DFT results

C2H5 adsorbed on Ni/Si-terminated NiSi(111) was studied in r2SCAN+rVV10//rev-vdW-DF2 (remark: the same calculation in rev-vdW-DF2 missed its lab check), where its energy of formation from CH4(g) and H2(g) equals 0.15 eV.
Within PBEsol on r2SCAN geometries, V_Ti in a-Ti35Al15N50 (averaged over sites) (remark: not checked against measurements; a learned potential made the glass; sites were chosen for an easy hop of the host's atom) is found to have an E_f (vs. bulk Ti) of 3.35 eV.